Computed values

1. H3PO4-facilitated rupture of the Si–N linkage SiF2-NH by H2O in a cyclic SiF2NH(SiH2NH)3 cluster model of silicon nitride under aqueous conditions, plus 3 explicit H2O, etchant conc. 1 M, proceeding associatively: PBE0-D3(BJ)/SMD//B3LYP-D4 (remark: this method missed its lab check) G(Int7, adduct) − G(separated reactants) at 25 °C 6.5 kJ mol⁻¹, Gibbs energy of the eighth transition state relative to the separated reactants (H transfer, 25 °C) 7.9 kJ/mol, Gibbs energy of the eighth intermediate relative to the separated reactants (adduct, 25 °C) -0.6 kJ/mol, Gibbs energy of the ninth transition state relative to the separated reactants (Si-N breaks, 25 °C) 18.7 kJ/mol, Gibbs free energy change from the separated reactants to the product complex at 25 °C -37.5 kJ mol⁻¹